When HgIn₄Sb₄S (space group R3m) is calculated with PBEsol, the formation energy from the elements is -0.1 eV atom⁻¹. We ran r2SCAN+rVV10 on NiSe2 (space group Pa-3) and found that its calculated E_g is 0.0 eV.